DFT results

| Compound | Symmetry | Method | Isotropic shear modulus μ (Hill approximation) [GPa] | Isotropic Young's modulus in the Voigt–Reuss–Hill (VRH) scheme [GPa] | Elastic stiffness constant C11 [GPa] | Elastic stiffness constant C12 [GPa] | Elastic stiffness constant C44 [GPa] | ν (Hill average) |
|---|---|---|---|---|---|---|---|---|
| SrSnF6 | Fm-3m | PET-MAD-S 1.6 (machine-learned potential) | 15.90 | 43.30 | 134.9 | 10.92 | 3.17 | 0.362 |